| crystal | symmetry | case | method | remark | result |
|---|---|---|---|---|---|
| VOCl3 + CH3 → VOCl2 + CH3Cl (abstraction, gas phase) | - | - | PW6B95-D3(BJ)//ωB97X-D3(BJ) | the same calculation in ωB97M-V missed its lab check on transition metals' reaction enthalpies | reaction enthalpy ΔHr (298 K) -51.6 kJ/mol |
| amorphous oxide with a metal composition of In:Ga:Zn = 2:1:3 | - | O atom (bonded to 3 In and 1 Zn; 2.62 Å from the defect) at interstitial H (charge -1; as a hydroxyl; nearest metals Zn at 2.5 Å, In at 2.5 Å, Zn at 2.5 Å, Zn at 2.6 Å and In at 2.7 Å) | LAK on r2SCAN geometries | such values missed their lab check; a learned potential made the glass; it may ionize in a larger cell; metals trap two of the electrons, and in HSE06 such forms are almost never as stable as charge +1 | ¹⁷O quadrupole coupling constant (C_Q) 1.75 MHz |
| gaseous Y(NMe2)2(OH) | - | name: bis(dimethylamido)(hydroxo)yttrium | ωB97M-V//ωB97X-D3(BJ) | not checked against measurements | vertical ionization potential 7.54 eV; adiabatic IP 6.92 eV; electron affinity at the fixed neutral geometry 0.02 eV; AEA 0.28 eV; anion VDE 0.49 eV |
| Ni(EtCp)2 adsorbed on Ni/Si-terminated NiSi(010) (axes b < a < c) | - | - | rev-vdW-DF2 | this method missed its lab check | adsorbate binding energy (negative = attractive) -2.39 eV; formation energy referenced to solid Ni and gas-phase CH4 and H2 12.73 eV |
| SiO2(101) (α-cristobalite, 4.9 single silanols/nm²) | - | band of the Si-O stretch of OH bonded to Si (mixed with the bend of OH bonded to Si; motion of the slab's own bonds; 5 modes per cell) at the reacting site before the step O-H* + Hf(NEtMe)4 → O-Hf(NEtMe)3* + HNEtMe, 1.6 nm² per periodic cell | GGA-PBEsol | such values missed their lab check in r2SCAN+rVV10 | intensity-weighted mean harmonic frequency 905 cm^-1 |
| protolytic elimination of HF from SiF(NH2)3 + NH3 to form Si(NH2)4 in the gas phase | - | - | transition-state theory with Eckart tunneling on CCSD(T)//ωB97X-D3(BJ) | the same calculation in ωB97M-V missed its lab check on rates; part of the path wasn't followed, so the barrier may be higher | log10(k∞/cm³ molecule⁻¹ s⁻¹) at 100 °C -29.7; log10(k∞/cm³ molecule⁻¹ s⁻¹) at 200 °C -26.5; log10(k∞/cm³ molecule⁻¹ s⁻¹) at 300 °C -24.3; log10(k∞/cm³ molecule⁻¹ s⁻¹) at 400 °C -22.8 |
| bare Ge(100), with buckled dimers (p(2×2)) | - | surface Ge atom (bonded to 3 Ge, and to N of the adsorbate; 0.6 Å below the adsorbate-free surface's top heavy atom) beside the adsorbed product of the step Ta(NMe2)5 → Ta(NMe2)4* + NMe2*, coverage 0.78 per nm² | PBEsol ΔSCF on r2SCAN+rVV10 geometries | its lab check passed, but had no case like this; a 3p hole stands in for the 3d one; the product may have lower forms | Ge 3d5/2 BE (vs. E_vac of the adsorbate-free surface, one-point calibration to experiment) 34.34 eV; Ge 3d5/2 binding energy shift relative to the substrate peak 0.52 eV |
| monoclinic hafnium(IV) oxide | - | Zr incorporated on the Hf sublattice next to Ti incorporated on the Hf sublattice, charge -2, spin 1, about C1 symmetry, nucleus: Ti with 7 O at 2.14 to 2.34 Å, part of the defect and with the most spin | HSE06 hybrid DFT | transition-metal guests' couplings missed their lab check; the orbital term is left out, and may be large | axial component of the ⁴⁷Ti hyperfine tensor, (A∥ − a_iso)/2 -3.02 MHz |
| N2O adsorbed on Mo(110) with a precoverage of 2.7 CH2CHCH2 nm⁻² | - | slab cell with a surface area of 1.12 nm² | optB88-vdW//rev-vdW-DF2 | the same calculation in rev-vdW-DF2 missed its lab check on clean surfaces; an adsorbed state may be short-lived; it may split as it lands | adsorbate binding energy (negative = attractive) -3.24 eV |
| ordered GeSe0.75S0.25 | P-1 | Li incorporated on the Ge sublattice, chemically ordered alloy, 2i lattice site, coordination shell of 1 S and 2 Se with mean radius 2.53 Å | DD-RSH-CAM | this method missed its lab check | highest stable charge state 0.00 e; lowest stable defect charge state -1 e |
| Nb diffusion in fcc Ir (bulk) | - | - | GGA-PBEsol | the same calculation in r2SCAN missed its lab check | activation energy of diffusion, Ea, with any defect formation energy included 4.72 eV |
| a-InGaO (In:Ga = 3:1) | - | O atom (bonded to 2 In and 1 Ga; 3.14 Å from the defect) at interstitial H (charge +1; as a hydroxyl; nearest metals In at 2.6 Å, Ga at 2.6 Å, Ga at 2.7 Å, In at 2.9 Å and In at 2.9 Å) | LAK on r2SCAN geometries | such values missed their lab check; a learned potential made the glass | ¹⁷O quadrupole coupling constant (C_Q) 5.30 MHz |